Simulation summary

r2SCAN run on ordered Hf0.25Zr0.75Fe2 [R3m, #160] finished: average atomic basin volume of hafnium from Bader analysis = 14.8 Å^3, average atomic basin volume of zirconium from Bader analysis = 14.4 Å^3, average atomic basin volume of iron from Bader analysis = 14.9 Å^3
r2SCAN run on Cu15AuZn4 [P4/mmm] finished: average atomic basin volume of copper from Bader analysis = 11.9 Å^3, average atomic basin volume of gold from Bader analysis = 17.9 Å^3, average atomic basin volume of zinc from Bader analysis = 11.7 Å^3
r2SCAN run on Ca3Pd2Ga3Ge (calcium palladium gallium germanide) [P-62m, #189] finished: average atomic basin volume of calcium from Bader analysis = 13.4 Å^3, average atomic basin volume of palladium from Bader analysis = 27.4 Å^3, average atomic basin volume of gallium from Bader analysis = 21.5 Å^3, average atomic basin volume of germanium from Bader analysis = 24.2 Å^3
r2SCAN run on intermetallic RhPd2Zn3 [P4/mmm, #123] finished: average atomic basin volume of rhodium from Bader analysis = 16.3 Å^3, average atomic basin volume of palladium from Bader analysis = 16.6 Å^3, average atomic basin volume of zinc from Bader analysis = 10.9 Å^3
r2SCAN+rVV10 run on HgIn2PaI6 (mercury indium protactinium iodide) [R3, #146] finished: average atomic basin volume of mercury from Bader analysis = 45.9 Å^3, average atomic basin volume of indium from Bader analysis = 31.1 Å^3, average atomic basin volume of protactinium from Bader analysis = 22.4 Å^3, average atomic basin volume of iodine from Bader analysis = 52.0 Å^3
r2SCAN+U run on Fe2AlO5B [Pbam, #55] finished: average atomic basin volume of iron from Bader analysis = 9.3 Å^3, average atomic basin volume of aluminum from Bader analysis = 3.3 Å^3, average atomic basin volume of boron from Bader analysis = 1.5 Å^3, average atomic basin volume of oxygen from Bader analysis = 12.3 Å^3
r2SCAN+rVV10 run on CsTlPbS2 (cesium thallium lead sulfide) [C2/m, #12] finished: average atomic basin volume of cesium from Bader analysis = 37.8 Å^3, average atomic basin volume of thallium from Bader analysis = 32.7 Å^3, average atomic basin volume of lead from Bader analysis = 29.8 Å^3, average atomic basin volume of sulfur from Bader analysis = 33.3 Å^3
r2SCAN+U run on Sr16V12O39 [P1] finished: average atomic basin volume of strontium from Bader analysis = 15.7 Å^3, average atomic basin volume of vanadium from Bader analysis = 7.0 Å^3, average atomic basin volume of oxygen from Bader analysis = 12.8 Å^3
r2SCAN+U run on Sr3Fe2IrO9 [P-3m1] finished: average atomic basin volume of strontium from Bader analysis = 15.9 Å^3, average atomic basin volume of iron from Bader analysis = 7.2 Å^3, average atomic basin volume of iridium from Bader analysis = 10.2 Å^3, average atomic basin volume of oxygen from Bader analysis = 12.4 Å^3
r2SCAN+rVV10 run on Ni2MnTe3 (nickel manganese telluride) [P2_1/m, #11] finished: average atomic basin volume of nickel from Bader analysis = 13.0 Å^3, average atomic basin volume of manganese from Bader analysis = 12.0 Å^3, average atomic basin volume of tellurium from Bader analysis = 31.3 Å^3
r2SCAN run on Ra3P6O6N8 [P-3, #147] finished: average atomic basin volume of radium from Bader analysis = 27.2 Å^3, average atomic basin volume of phosphorus from Bader analysis = 3.3 Å^3, average atomic basin volume of oxygen from Bader analysis = 15.4 Å^3, average atomic basin volume of nitrogen from Bader analysis = 15.2 Å^3
r2SCAN run on intermetallic Mg5Au2In2 [Cmce, #64] finished: average atomic basin volume of magnesium from Bader analysis = 7.3 Å^3, average atomic basin volume of gold from Bader analysis = 37.8 Å^3, average atomic basin volume of indium from Bader analysis = 42.8 Å^3